DFT results

The reaction H* + H* → H2(g) (recombinative desorption) at two bonded surface atoms (Ga-H and As-H) on otherwise clean GaAs(110) (1.35 nm² cell) was studied in rev-vdW-DF2//r2SCAN+rVV10 (remark: r2SCAN+rVV10 missed its lab check on barriers; a higher saddle may lie on the way), where its ΔE‡ equals 1.28 eV and its ΔE‡_rev (adsorbed products) equals 1.33 eV.